First-principles data

* alpha-quartz SiO2 (space group P3_221, No. 154), pair made of a Mg dopant on a Si site and a N dopant on an O site (MgSi–NO), charge -1, spin 1, about C1 symmetry, nucleus: O with 1 Si at 1.56 Å and 1 Mg at 1.86 Å, 2.85 Å from the atom with the most spin: DFT-HSE06 l = 1 component of the spin population in the atom's PAW sphere 0.033 electrons
* monoclinic HfO2 (space group P21/c), F on O's site next to N on O's site, charge +1, spin 1/2, on the O site with 3 Hf at a mean 2.08 Å and the O site with 3 Hf at a mean 2.08 Å, about C1 symmetry, nucleus: N with 3 Hf at 2.10 to 2.18 Å, part of the defect and with the most spin: DFT-HSE06 (remark: this charge is never the stable one) l = 1 component of the spin population in the atom's PAW sphere 0.510 electrons